r2SCAN+rVV10 run on Rh3TeBr7 [P3m1, No. 156] finished: volume = 25.8 Å³ per atom
HSE06 run on Be3ZnTlF9 [P-6c2, No. 188] finished: calculated band gap = 6.46 eV
r2SCAN+rVV10 run on GeSCl2 [Pnna, No. 52] finished: bulk modulus = 8 GPa
r2SCAN+rVV10 run on HfCuBa2Se5 [Cmc2_1, No. 36] finished: mean Bader basin volume (Ba) = 26.0 Å³, mean Bader basin volume (Cu) = 14.4 Å³, mean Bader basin volume (Hf) = 13.7 Å³, mean Bader basin volume (Se) = 32.5 Å³
r2SCAN+rVV10 run on LiSbBr6 [C2/m] finished: nearest neighbours (Sb–Br) = 2.58 Å, nearest neighbours (Li–Br) = 2.74 Å
r²SCAN run on Zr5Sn3Se [P63/mcm] finished: resistivity times mean free path along worst axis = 46.8 ×10⁻¹⁶ Ω m²
HSE06 run on Pu3AgTl2O12 [C2/m, No. 12] finished: calculated band gap = 1.80 eV
r2SCAN+U run on V3FeO8 [P-1, No. 2] finished: energy of formation = -2.25 eV per atom